Calculated properties

ordered Rb$_{0.5}$Li$_{0.5}$O in C2/m by r²SCAN => shear modulus 21 GPa, elastic modulus (E) 55 GPa
beta′-As$_{2}$Te$_{3}$ in P2$_{1}$/m by HSE => calculated VBM–CBM gap 0.6 eV; vs experiment: As2Te3 (monoclinic, C2/m): band gap = 1.0 eV (0 K)
monoclinic LuN$_{3}$O$_{2}$P$_{2}$ in No. 14 by HSEsol => formation energy per atom -1.9 eV per atom
(210) double perovskite Sr$_{2}$AlNbO$_{6}$ surface by r²SCAN => specific surface energy 1.5 J m⁻²
Co$_{15}$Au$_{5}$N$_{4}$ in P-3m1 by r²SCAN => net spin moment 1.1 μB per atom
TiVB$_{2}$C in R-3m by r²SCAN => formation energy per atom -0.9 eV per atom
Ca3BiI3 in P21/m, interstitial H by r²SCAN+rVV10, against HSE06's band edges => defect acceptor level above the valence band edge 0.59 eV, deepest defect level measured from the nearest band edge 0.59 eV
(0001) Zr$_{9}$Sn$_{4}$N$_{6}$ surface in R-3m by r²SCAN => specific surface energy 0.6 J m⁻²
chalcopyrite LiAlTe$_{2}$ by HSE06+D3 => calculated VBM–CBM gap 2.9 eV
(11-23) Ca$_{4}$BiO$_{6}$ surface in R3 by r²SCAN+rVV10 (remark: perhaps lowered by a distortion) => specific surface energy 0.8 J m⁻²
(110) Heusler MgNi$_{2}$In surface, no spin by r²SCAN => E$_{vac}$ − E$_{F}$ 4.3 eV
LaInN2 in Pna21 by HSE => average volume per atom 18 Å3/atom